First-principles data

Within HSE06 hybrid DFT, Si on Hf's site near the interface of monoclinic HfO2(001) on amorphous SiO2 (interface 1, 1.3 Å deep in monoclinic HfO2, 7 bonds to O) (remark: one site in one model; this method missed its lab check; includes rebonding) is found to have a ΔQ (0/-2) of 10.5 amu^½ Å.

Os diffusing by the vacancy mechanism in zirconium diboride (space group P6/mmm) (at a Zr lattice site with a paired Zr vacancy, rich limits bounded by the pure elements or by spontaneously forming vacancies, no competing compounds included) was studied in r2SCAN meta-GGA (remark: this method missed its lab check; may not be converged with the cell's size; diffusion in real samples may be far faster), where its diffusion activation energy at the equilibrium vacancy concentration under Zr-rich conditions equals 9.53 eV and its diffusion activation energy at the equilibrium vacancy concentration under B-rich conditions equals 6.33 eV.

Within HSE06 hybrid DFT, an O atom (bonded to 2 Ga at 1.84 to 1.93 Å and 1 In at 2.16 Å; 1.5 Å from the defect's centre; 6.6 Å into the amorphous InGa3Zn2O8 from the interface) at an O vacancy (charge +2; 6.5 Å into the amorphous InGa3Zn2O8 from the interface) in a stack of a-Al2O3-coated a-InGa3Zn2O8 (remark: one small model of the interface; includes a wider rearrangement of the stack; atoms move off their sites) is found to have an IAO partial charge on O in the ground state of -0.78 e.

The recoil ejection of N from the surface of pristine Mo(100) after an uptake of 7.6 N atoms nm⁻² (one trajectory with 7.563 eV imparted along the outward normal to N lying 0.03 Å below the uppermost atom and held to the surface by 4 N-Mo bonds, 0.79 nm² surface cell at 0 K) was studied in r²SCAN molecular dynamics, where its instantaneous restoring force experienced by N at time 5.42 fs equals 3.68 eV/Å, its instantaneous restoring force experienced by N at time 11.67 fs equals 4.61 eV/Å, its instantaneous restoring force experienced by N at time 18.35 fs equals 3.36 eV/Å, its instantaneous restoring force experienced by N at time 29.52 fs equals 1.44 eV/Å, its instantaneous restoring force experienced by N at time 44.87 fs equals 0.63 eV/Å and its instantaneous restoring force experienced by N at time 64.52 fs equals 0.26 eV/Å.

Within PBEsol on HSE06 geometries, P on N's site next to P on N's site in wurtzite GaN (space group P63mc) (charge +1, spin 1/2, about Cs symmetry, nucleus: Ga with 4 N at 1.94 to 1.96 Å, 3.3 Å from the atom with the most spin, mean of 2 alike) (remark: this charge is never the stable one; the isotropic part lacks core polarization) is found to have an A_iso(⁶⁹Ga) of -6.97 MHz and a Ga-69 dipolar hyperfine constant A_dip (A∥ = A_iso + 2A_dip) of 1.15 MHz.

Within RPBE//rev-vdW-DF2, AlH2(hfac) adsorbed on Al/Cu-terminated η2-CuAl(001) (axes b < c < a) (hfac: hexafluoroacetylacetonate) (remark: the same calculation in rev-vdW-DF2 missed its lab check on binding energies) is found to have an adsorption free energy in the harmonic approximation at 200 °C and 10 Pa of -0.12 eV, an adsorption free energy in the harmonic approximation at 300 °C and 10 Pa of 0.19 eV and an adsorption free energy in the harmonic approximation at 400 °C and 10 Pa of 0.50 eV.

Within rev-vdW-DF2, the reaction NiCp2* → Ni(cyclo[CCHCHCHCH])(Cp)* + H* on Ni/Si-terminated NiSi(010) (axes b < a < c) (remark: this method puts whole depositions too far uphill; an adsorbate's ring lies on the surface, and has nearly left its metal) is found to have a reaction energy relative to isolated adsorbed species, without coadsorbate interactions of -1.77 eV.

The As_{Si}-Cl_{i} complex in diamond cubic silicon (total magnetic moment 1 μB for q = +1 and 0 μB for q = 0, metastable configuration at q = +1) was studied in DD-r²SCAN (remark: it has rearranged away from the named sites; one charge is never the lowest (negative U); such values missed their lab check), where its lattice relaxation energy in charge state +1, starting from the relaxed structure of charge state 0 equals 0.27 eV, its Huang–Rhys factor in charge state +1, starting from the geometry of charge state 0 equals 17, its energy of the effective phonon mode at charge +1, 1D configuration coordinate for the +1/0 transition equals 16 meV, its lattice relaxation energy in charge state 0, starting from the relaxed structure of charge state +1 equals 0.31 eV, its Huang–Rhys factor in charge state 0, starting from the geometry of charge state +1 equals 18 and its energy of the effective phonon mode at charge 0, 1D configuration coordinate for the +1/0 transition equals 17 meV.

Within RPBE on r²SCAN geometries, K diffusing by the vacancy mechanism in niobium disilicide (space group P6222) (occupying the Si lattice site, associated with a missing Si atom) (remark: not checked against measurements; activation energies built on it missed their lab check) is found to have a migration energy along [001] of 2.18 eV, an upper bound on the barrier to 3D long-range migration, Em of 2.58 eV and an energy of the highest solute–vacancy exchange transition state above the lowest-energy solute–vacancy pair of 2.11 eV.

The etch step (*Ge)Si(OH)3 + H2O(g) → *GeH + Si(OH)4(g) (H2O breaking the last Si-Ge back bond) on Ge(111), with one H on each top Ge atom (1.25 nm² cell) was studied in r²SCAN+rVV10, where its Si-O distance at the transition state (a bond that the reaction forms) equals 1.81 Å, its Ge-H distance at the transition state (a bond that the reaction forms) equals 2.51 Å, its scissile O–H bond length in the transition structure equals 0.99 angstrom and its scissile Si–Ge bond length in the transition structure equals 3.11 angstrom.

Ti on La's site in hexagonal La2O3 (space group P-3m1) (charge 0, spin 1/2, about Cs symmetry, nucleus: Ti with 4 O at 1.91 to 2.03 Å, part of the defect and with the most spin) was studied in DD-PBE0 on HSE06 geometries, where its atomic spin population (Voronoi partitioning) equals 0.900 electrons.

Within r2SCAN meta-GGA, Cu on Ga's site next to N on As's site in zinc-blende GaAs (space group F-43m) (in its lowest form at each charge) is found to have a trace of the relaxation volume tensor for q = -1, EF at the VBM of -34.2 Å3, a charge-state -1 relaxation volume, Fermi level pinned to the conduction band edge of -51.9 Å3, a biaxial strain coefficient of the defect formation energy ((001) plane, tensile positive), lowest value over all orientations, charge state -1, Fermi energy at the valence-band edge of 164 meV/%, an upper bound over defect orientations of the formation energy change per unit tensile biaxial strain in the (001) plane, charge -1, Fermi level at VBM of 203 meV/%, a strain sensitivity of the defect formation energy under [110] uniaxial tensile stress, signed minimum over orientations (q = -1, Fermi level at VBM) of 63 meV/% and a strain coefficient of the formation energy (tension positive) for uniaxial loading along [110] with free lateral relaxation, most positive over orientations, charge -1, Fermi level at EV of 136 meV/%.

Within HSE06 hybrid DFT, a Si vacancy with added 2 H near the interface of HfO2/SiO2 on Si(001) (interface 1 (SiO2 on the upper Si(001) face), 3.0 Å into the Si) (remark: one site in one model; shallow levels aren't counted) is found to have a stable charge state at the Si VBM of 0.00 e and a stable charge state at the Si CBM of -1 e.

The Ta_{i} defect in nickel disilicide (space group Fm-3m) was studied in PBEsol on r²SCAN geometries (remark: not checked against measurements), where its solution energy of Ta relative to bulk Ta equals 0.37 eV.

aluminum arsenide (space group F-43m) (under hydrostatic tension) was studied in r2SCAN meta-GGA, where its min. phonon freq. (12% avg. linear strain, small-supercell q-points, excl. Γ acoustic modes, imaginary if < 0) equals 2.84 THz.

the reactant complex of the gas-phase abstraction Ru(C6H6)(chd) + O → Ru(cyclo[CH2CHCHCHCHCH])(C6H6) + OH (triplet; chd: 1,3-cyclohexadiene) was studied in PW6B95-D3(BJ)//ωB97X-D3(BJ) (ωB97X-V for some structures) (remark: not checked against measurements), where its H − H(separated reactants) at 298 K equals -202.3 kJ mol⁻¹.

Within r²SCAN ΔSCF on r²SCAN+rVV10 geometries, a C atom (in C2H3O2; bonded to 3 H and C) of reacted acetic acid (split into C2H3O2 (on Y) and H (on O)) on fluorinated bixbyite Y2O3(111), with 3.1 bridging F per nm² (coverage 0.52 per nm²) (remark: not checked against measurements; other products may be lower) is found to have a ΔEB(C 1s) relative to C coordinated by 3 H and one C in AcOH gas of -1.16 eV, an initial-state C 1s CLS vs. C with 3 H and one C as nearest neighbors in AcOH vapor of -0.12 eV and a C 1s final-state shift vs. C with 3 H and one C as nearest neighbors in AcOH vapor of -1.04 eV.

The etch reaction CoCl2(s) + 2 H2O(g) → Co(OH)2(g) + 2 HCl(g) of bulk solid CoCl2 (space group R-3m) was studied in RPBE//r²SCAN+rVV10 (remark: only r2SCAN+rVV10 has a lab check's verdict), where its overall reaction energy per atom removed equals 2.35 eV.

The Cl_{O}-Ga_{Al} complex in α-alumina (charge +2, spin 1/2, about C1 symmetry, nucleus: O with 3 Al at 1.86 to 2.01 Å, with the most spin) was studied in PBEsol on HSE06 geometries, where its ¹⁷O A_iso equals -27.3 MHz, its electron–nuclear dipolar coupling constant T for ¹⁷O (A∥ = A_iso + 2T) equals -71.1 MHz, its ¹⁷O quadrupolar coupling constant CQ equals -6.47 MHz and its atomic spin population (Voronoi partitioning) equals 0.455 electrons.

The reaction Te(C2H5)2(g) → TeC2H5* + C2H5* (dissociative adsorption; TeC2H5 goes to the In atom and C2H5 to the P atom) at two bonded surface atoms (bare In and bare P) on clean InP(110) surface (computational cell spanning 1.47 nm^2) was studied in r²SCAN+rVV10 (remark: charges from the smooth valence density), where its transition-state Bader charge of the reacting phosphorus atom equals -0.77 e, its transition-state Bader charge of the reacting indium atom equals 0.85 e, its transition-state Bader charge of the reacting tellurium atom equals 0.00 e and its transition-state Bader charge of the reacting carbon atom equals -0.10 e.

the surface reaction CHC(C)O_ads → CCO_ads + CH_ads over Ir(100) was studied in rev-vdW-DF2 (remark: this method missed its lab check), where its activation energy (Ea) relative to the adsorbed reactant state equals 0.78 eV.

An In atom (with a share of the trapped electrons; neighbours O at 2.15, 2.25, 2.27, 2.42 and 2.46 Å; nearest metal Ga at 2.98 Å; 1.86 Å from the defect) at an O vacancy (charge 0; the missing O was bonded to 2 In and 1 Ga; nearest metals In at 1.7 Å, In at 1.9 Å, Ga at 2.6 Å, Ga at 3.1 Å and Ga at 3.4 Å) in In-Ga-Zn oxide (amorphous, 3:2:1 metal atomic ratio) was studied in HSE06 ΔSCF on r²SCAN geometries (remark: not checked against measurements; a learned potential made the glass), where its In 3d XPS binding energy shift vs. the mean over In atoms in the defect-free film equals -0.47 eV.

Within HSE06 ΔSCF, an O atom (bonded to 1 Hf at 2.06 Å and 2 In at 2.08 to 2.12 Å; 2.6 Å from the defect's centre; 0.5 Å into the amorphous HfO2 from the interface) at an O vacancy with added F (charge +1; 2.3 Å into the amorphous HfO2 from the interface) in a stack of amorphous HfO2 on amorphous In2O3 (remark: atoms' shifts narrowly missed their lab check; one small model of the interface) is found to have an O 1s chemical shift relative to the same atom in the absence of the defect of 0.59 eV.

The P_{C}-C_{i} complex in 4H-silicon carbide (space group P63mc) (at the h site of C, total magnetic moment 0 μ_B for q = +1 and 1 μ_B for q = 0) was studied in HSE06 hybrid DFT (remark: may be a broken-symmetry spin state; it has rearranged away from the named sites), where its ΔQ (+1/0) equals 4.56 amu^½ Å and its maximum atomic displacement between charge states +1 and 0 equals 0.54 angstrom.